compound	system	theory	remark	N–H distance of the forming or breaking bond in the activated complex [Å]	O–H distance of the forming or breaking bond in the activated complex [Å]	Hf–O distance of the forming or breaking bond in the activated complex [Å]
amorphous HfO<sub>2</sub> with 6.7 OH per 100 Å² of surface	reaction Hf(NEtMe)4 → HfC12H32N4(H)* (in which the surface's O-H bond parts, with what it took from the surface in brackets; Hf(NEtMe)4 = tetrakis(ethylmethylamido)hafnium) at a full inhibitor layer of (dimethylamino)trimethylsilane (bound by SiMe3(NMe2) + H* → SiC3H9* + C2H7N; 2.5 per nm²), 1.19 nm² cell	r²SCAN+rVV10	an unconfirmed saddle; one patch of a glass that a learned potential made	1.34	1.20	4.48